Calculated properties

compound  system  functional  remark  result
In solute at the Σ3 (111)[1-10] STGB in fcc Cu  solute in place of a boundary-plane Cu atom, 1 per 0.66 nm²  r²SCAN  this method missed its lab check  E_seg relative to a substitutional site in bulk Cu (negative if bound) 0.01 eV
Ru segregant at the N-terminated Cu(111)/WC-type TaN(0001) coincidence interface  substituting for Cu 0.8 Å from the interface plane, one solute atom per 0.66 nm², matched at 4:3 surface cells, rotated by 30°, TaN strained by -0.6% and -0.6%  r²SCAN  not checked against measurements; an idealized interface, with no sites tried inside the TaN  E_seg relative to a substitutional site in bulk Cu (negative if bound) -0.24 eV
Zn at the Cu(111)/TiN(111) coincidence interface with N-terminated TiN  one solute per 0.66 nm² of interface, lattice-matched at 4:3 surface cells with a 30° twist, mismatch strain of -2.4% and -2.4% taken up by TiN  PBEsol  not checked against measurements; an idealized interface, with no sites tried inside the TiN  lowest segregation energy, referenced to a substitutional site in bulk Cu (negative values favour segregation) -0.01 eV
Mn at the coincidence interface of Cu(111) with β-Si3N4(0001)  most stable interstitial site, one solute atom per 0.50 nm², matched at 9:1 surface cells, rotated by 0°, Si3N4 strained by -0.3% and -0.3%  r²SCAN  not checked against measurements; an idealized interface, with no sites tried inside the Si3N4  E_seg relative to a substitutional site in bulk Cu (negative if bound) 0.49 eV